| Compound | Symmetry | Method | Result |
|---|---|---|---|
| La3Mg3Pd2Au | P-62m, #189 | r²SCAN | EFG V_zz (Au) 3.91 ×10²¹ V/m²; Au quadrupolar asymmetry parameter η_Q 0.00; magnitude of the Au quadrupole coupling constant 51.7 MHz; frequency of the uppermost Au NQR line 25.8 MHz |
| Bi2HgPdO6 | R3, #146 | r²SCAN | EFG V_zz (Hg) 28.0 ×10²¹ V/m²; Hg quadrupolar asymmetry parameter η_Q 0.00; magnitude of the Hg quadrupole coupling constant 262 MHz; frequency of the uppermost Hg NQR line 131 MHz |
| Ba8Au2In3 | Cmmm, #65 | r²SCAN | EFG V_zz (Au) 5.22 ×10²¹ V/m²; Au quadrupolar asymmetry parameter η_Q 0.19; magnitude of the Au quadrupole coupling constant 69.0 MHz; frequency of the uppermost Au NQR line 34.7 MHz |
| ScZr2Au | P4mm, #99 | r²SCAN | EFG V_zz (Au) -15.8 ×10²¹ V/m²; Au quadrupolar asymmetry parameter η_Q 0.00 |
| Pd6PtAu2 | C2/m | r²SCAN | EFG V_zz (Pt) -0.85 ×10²¹ V/m²; Pt quadrupolar asymmetry parameter η_Q 0.38; EFG V_zz (Au) -1.12 ×10²¹ V/m²; Au quadrupolar asymmetry parameter η_Q 0.13; magnitude of the Au quadrupole coupling constant 14.7 MHz; frequency of the uppermost Au NQR line 7.40 MHz |
| Pd2AuAl2 | P4/mbm, #127 | r²SCAN | EFG V_zz (Au) 9.81 ×10²¹ V/m²; Au quadrupolar asymmetry parameter η_Q 0.00 |
| AuIn2Ga | R3m, #160 | r²SCAN | EFG V_zz (Au) 9.34 ×10²¹ V/m²; Au quadrupolar asymmetry parameter η_Q 0.00; magnitude of the Au quadrupole coupling constant 124 MHz; frequency of the uppermost Au NQR line 61.8 MHz |
| NbRuPt | Cmcm, #63 | r²SCAN | EFG V_zz (Ru) 0.41 ×10²¹ V/m²; Ru quadrupolar asymmetry parameter η_Q 0.60 |
| Ba2Pt5Si | I4mm, #107 | r²SCAN | EFG V_zz (Si) 0.01 ×10²¹ V/m² |
| Pt4GaGe | P4/mmm, #123 | r²SCAN | EFG V_zz (Pt) 2.10 ×10²¹ V/m²; Pt quadrupolar asymmetry parameter η_Q 0.81 |
| Zr3RhPt2ZnIn2 | Amm2, #38 | r²SCAN | EFG V_zz (Pt) 34.4 ×10²¹ V/m²; Pt quadrupolar asymmetry parameter η_Q 0.22 |
| Zr4IrC2 | Cmcm, #63 | r²SCAN | EFG V_zz (Ir) -35.4 ×10²¹ V/m²; Ir quadrupolar asymmetry parameter η_Q 0.68; magnitude of the Ir quadrupole coupling constant 698 MHz; frequency of the uppermost Ir NQR line 375 MHz; C quadrupolar asymmetry parameter η_Q 0.32 |